{"formula": "diamond (C)", "case": "pair made of a Mg substitutional and a S substitutional, charge +1, spin 1/2, about C3v symmetry, nucleus: C with 4 C at 1.47 to 1.57 Å, 1.47 Å from the atom with the most spin, mean of 6 alike", "xc": "PBEsol on HSE06 geometries", "isotropic ¹³C hyperfine coupling a [MHz]": -5.08, "axial ¹³C hyperfine coupling b (A∥ = a + 2b) [MHz]": 0.58, "net spin on the atom (in its Voronoi cell) [electrons]": 0.002}